Calculated properties

cubic Zr3Cu3O (space group No. 227); r2SCAN meta-GGA; formation energy -0.92 eV/atom
zinc-blende lithium fluoride; r2SCAN meta-GGA; formation energy -3.13 eV/atom [expt.: LiF (Fm-3m): formation enthalpy -145.6 kcal/mol (298 K)]
rhombohedral BaCu4Ge2 (space group No. 166); r2SCAN meta-GGA; formation energy -0.23 eV/atom
ZnSnAsP (space group I212121); r2SCAN meta-GGA; formation energy -0.26 eV/atom
monoclinic ScTa(AsO4)2(SO4) (space group No. 9); r2SCAN meta-GGA; formation energy -2.09 eV/atom
monoclinic Lu(SeO3)F (space group No. 11); r2SCAN meta-GGA; formation energy -2.54 eV/atom
B27-titanium monoboride; r2SCAN+rVV10; formation energy -0.91 eV/atom [expt.: formation enthalpy -160.2 kJ/mol, or -0.8302 eV/atom (orthorhombic, 298 K)]
orthorhombic YNiZn (space group No. 62); r2SCAN meta-GGA; formation energy -0.43 eV/atom